Computed values

At the DFT (PBE) level, Hf₂InCsO₆ in P4/mmm (at a pressure of 6 GPa) shows a lattice constant a of 4.118 Å, a lattice constant c of 8.106 Å, a density of 8.466 g/cm³, a mean distance to the nearest neighbour of 2.188 Å, a shortest distance from O to its first shell of neighbours of 1.972 Å and a longest distance from O to its first shell of neighbours of 2.081 Å. At the DFT (LDA) level, Hf2W2N5 in C2/m shows a lattice constant a of 9.575 Å, a lattice constant b of 4.232 Å, a lattice constant c of 6.777 Å, a density of 13.32 g/cm³, a mean distance to the nearest neighbour of 2.085 Å and a β of the conventional cell of 133.8 °. According to PBE+U, Ni₂Mn₅Cr₅O₁₆ in Cm has a lattice constant a of 10.51 Å, a lattice constant b of 6.046 Å, a lattice constant c of 10.47 Å and a β of the conventional cell of 109.2 °. At the DFT (LDA) level, CoFeC₂O₆ in R3̄ shows a lattice constant a of 4.599 Å, a lattice constant c of 14.35 Å, a density of 4.451 g/cm³, a mean distance to the nearest neighbour of 1.442 Å, a shortest distance from O to its first shell of neighbours of 1.289 Å and a longest distance from O to its first shell of neighbours of 1.289 Å. According to rev-vdW-DF2, B₂CS in P3m1 has a lattice constant a of 2.864 Å, a lattice constant c of 5.508 Å, a density of 2.789 g/cm³ and a mean distance to the nearest neighbour of 1.707 Å. According to DFT (PBE), PbAu₂S₃ in Cc (under uniaxial strain of -0.5% in the [010] direction) has a lattice constant a of 7.808 Å, a lattice constant b of 15.99 Å, a lattice constant c of 6.737 Å, a density of 5.507 g/cm³, a mean distance to the nearest neighbour of 2.380 Å and a shortest distance from Au to its first shell of neighbours of 2.295 Å. According to DFT (PBE), W₃Nb₃C₅ in Cm (under uniaxial strain of +1.6% in the [100] direction) has a lattice constant a of 5.497 Å, a lattice constant b of 9.402 Å, a lattice constant c of 5.369 Å, a density of 11.36 g/cm³, a mean distance to the nearest neighbour of 2.121 Å and a shortest distance from W to its first shell of neighbours of 2.059 Å. According to DFT (PBEsol), Al₃GaIn₃As₇ in R3m has a lattice constant a of 4.137 Å, a lattice constant c of 71.10 Å, a density of 4.820 g/cm³ and a mean distance to the nearest neighbour of 2.507 Å.